{"formula": "Ga1 In3 P4", "sg": "#215", "xc": "DFT-PBEsol", "band gap temperature coefficient near 300 K at fixed lattice [meV/K]": -0.205, "ε∞ (PBEsol)": 11.2, "static dielectric permittivity εs from the PBEsol functional": 14.1, "mean polar-mode phonon energy ħω from DFT-PBEsol [meV]": 42}